A (010) film of MgNi5 (about 11 Å thick, with Au for the outermost Ni) was studied in DFT-HSE06, where its theoretical E_gap equals 0.0 eV.
Within r2SCAN+rVV10, Br_S (site 2 of 2) in MgCu₂SiS₃Se (space group Cm) (1 out of 12) is found to have a M_tot per cell of 1 μB and a largest on-site spin moment of 0.264 μB.